{"compound": "In2Al6P5As3", "space_group": "P3m1, No. 156", "system": "neutral vacancy on the phosphorus sublattice (site 3 of 5), vs. pure elements, 48 atoms/cell", "method": "DFT (PBEsol)", "remark": "doubtful", "formation energy [eV]": 2.43}
{"compound": "La3Bi2Te", "space_group": "Immm, No. 71", "system": "neutral tellurium self-interstitial, supercell size: 30 atoms", "method": "HSE06 hybrid DFT", "density of states within about 0.4 eV of the Fermi level [states/eV per atom]": 0.269}
{"compound": "stannite Cu2ZnSnS4", "system": "substitutional beryllium on the tin site, 1 in every 4 substituted", "method": "DFT (PBEsol)", "remark": "doubtful: the moment doesn't fit the electron count, so bands are partly filled on this k-mesh", "net spin moment of the cell [μB]": 0.520, "largest spin moment on one atom [μB]": 0.032}
{"compound": "Sc4AgZn", "space_group": "P4/mmm, No. 123", "system": "substitutional cadmium on the zinc site, 1 in every 4 substituted", "method": "GAM", "density of states within about 0.4 eV of the Fermi level [states/eV per atom]": 1.431}